Calculated properties

adsorbed CH3CH2I → adsorbed CH3CHI + adsorbed H on Rh(111) bearing 2.5 Me-amd ligands per nm², 1.57 nm² cell, Me-amd: N,N'-dimethylacetamidinate | RPBE//rev-vdW-DF2 (remark: the barrier may be too high, as the path starts above the reactants' lowest state; any barrier to entering the layer is left out) | energy of the transition state relative to the gas-phase reactant: 2.31 eV